First-principles data

Crystal & Case & Method & Remark & ¹⁷O C_Q [MHz] \\
\hline
Ga2O3 in the amorphous phase & O atom (bonded to 3 Ga at 1.83 to 1.92 Å), defect-free, melt-quenched sample 2 & LAK on r2SCAN geometries & such values missed their lab check; a learned potential made the glass & 4.87 \\